Calculated properties

## orthorhombic ordered Sn0.125Si0.875 (#38), uniaxial strain ε = +0.75% along [001]
mTASK results
calculated lowest direct band-gap energy E_dir: 1.059 eV

## monoclinic CdMg2SO2 (#8)
MACE-MPA-0 (machine-learned potential) results
isotropic aggregate VS: 2.523 km/s
Debye temperature derived from elastic moduli: 331.4 K

## trigonal Zr3S3Se2Te (#156)
HSE06 results
calculated electronic band gap: 0.00 eV

## monoclinic AlSeI (#12)
vdW-DF3-opt1 results
volume: 31.1 A^3/atom

## Hf3C2N (P-3m1)
r2SCAN results
room-temperature resistivity: 10.2 uOhm cm

## rhombohedral ordered Ga0.6Al0.4N (#160)
PBEsol results
remark: without LO-TO splitting
maximum zone-center phonon frequency (no LO-TO splitting): 806 cm^-1

## tetragonal Nb3W4Mo (#123)
WC results
near-Fermi-level density of states (DOS, window half-width ≈ 0.2 eV): 0.490 states/eV per atom

## tetragonal Rb2PbF2Cl2 (#139)
PBEsol results
hole effective mass (harmonic mean over directions): 0.589 mₑ
Hill shear modulus: 11.50 GPa
Hill-averaged Young's modulus: 29.93 GPa
elastic constant C11: 65.51 GPa
elastic constant C12: 16.25 GPa

## rhombohedral Au2CuIn2Sn (#160)
HSE06 results
enthalpy of formation: -0.14 eV per atom

## monoclinic CdAl2GeSbAs3 (#8)
PBEsol results
hole effective mass (harmonic mean over directions): 0.123 mₑ
Hill shear modulus: 31.33 GPa
Hill-averaged Young's modulus: 80.40 GPa
highest Gamma-point phonon wavenumber of the calculated cell: 340.1 cm^-1
Poisson's ratio νH in the Hill approximation: 0.283
isotropic aggregate VP: 4.638 km/s

## cubic Mg3GeO (#221)
rev-vdW-DF2 results
calculated electronic band gap: 0.00 eV

## trigonal Mg2SiO4 (#164)
PBEsol results
mean phonon thermal conductivity κph at a temperature of 300 K: 8.549 W m-1 K-1
κL (⊥ c, 300 K): 5.989 W m-1 K-1
c-axis phonon thermal conductivity κph at T = 300 K: 13.67 W m-1 K-1
lattice thermal conductivity (κxx + κyy + κzz)/3 at 300 K with one isotope per element: 8.703 W m-1 K-1
expt.: Mg2SiO4 (forsterite, Pnma): thermal conductivity = 5.12 W/(m K) (average over directions), thermal conductivity = 5.15 W/(m K) (295 K), thermal conductivity = 5.573 W/(m K)

## orthorhombic Ga2Al2N3As (#35)
RPA@r²SCAN results
enthalpy of formation: -0.62 eV per atom

## tetragonal RuAl2 (#123)
r2SCAN results
volume: 16.7 A^3/atom

## Zr3BC3 (P4/mmm)
HISS results
near-Fermi-level density of states (DOS, window half-width ≈ 0.2 eV): 0.150 states/eV per atom
Hill shear modulus: 155.3 GPa
Hill-averaged Young's modulus: 378.3 GPa
elastic constant C11: 438.9 GPa
elastic constant C12: 134.9 GPa
elastic constant C13: 77.06 GPa

## rhombohedral Sc6YBiO12 (#148)
HSEsol results
volume: 12.6 A^3/atom